MgO5TiZr (#8), neutral vacant Ti site (Va_{Ti}) (site 2 of 2), 48-site supercell, all Δμ = 0 relative to the elemental phases by DFT (PBEsol) → E_form 12.3 eV
Al3GaInP5 (#8), neutral vacant P site (Va_{P}) (site 4 of 5), 30-site supercell, all Δμ = 0 relative to the elemental phases by PET-OMat-S (machine-learned potential) → E_form 3.8 eV
CaO6PbTi2 (#99), neutral Pb antisite on the Ca site (Pb_{Ca}), 40-site supercell, all Δμ = 0 relative to the elemental phases by r2SCAN+rVV10 → E_form 4.2 eV
Cd2HgS3 (P63mc), neutral S-on-Hg antisite, 36-atom cell, from the pure elements by PET-OMat-S (machine-learned potential) → E_form 1.9 eV
CuTa3 (#223), neutral vacant Cu site (Va_{Cu}), supercell size: 32 atoms, chemical potential limit: Ta-rich by DFT (r2SCAN) → E_form 3.5 eV
As4BGa7Sb4 (#1), neutral As antisite on the Sb site (As_{Sb}) (site 2 of 4), 32-site supercell, all Δμ = 0 relative to the elemental phases by DFT (r2SCAN) → E_form -0.4 eV
Cd4S4TeZn (#44), neutral vacant S site (Va_{S}) (site 4 of 4), 30-site supercell, all Δμ = 0 relative to the elemental phases by DFT (r2SCAN) → E_form 3.2 eV
Br2IZr (#38), neutral vacant Br site (Va_{Br}) (site 1 of 3), 32-site supercell, all Δμ = 0 relative to the elemental phases by vdW-DF2 (remark: doubtful: it includes the strain energy of another functional's geometry) → E_form 3.6 eV
Al5AsIn2Sb6 (#44), neutral As antisite on the In site (As_{In}) (next to 2 As and 2 Sb), 28-site supercell, all Δμ = 0 relative to the elemental phases by DFT (r2SCAN) → E_form 1.8 eV
La2MgY (#12), neutral Mg antisite on the Y site (Mg_{Y}), 32-site supercell, all Δμ = 0 relative to the elemental phases by optPBE-vdW (remark: doubtful: it includes the strain energy of another functional's geometry) → E_form 0.2 eV
HfTa2NbC4 (Pmm2), neutral Ta vacancy (site 1 of 2), 32-atom cell, from the pure elements by SOGGA (remark: doubtful: it includes the strain energy of another functional's geometry) → E_form 5.9 eV
As4LaY3 (#65), neutral La antisite on the Y site (La_{Y}) (site 1 of 2), 32-site supercell, all Δμ = 0 relative to the elemental phases by DFT (PBEsol) → E_form 0.4 eV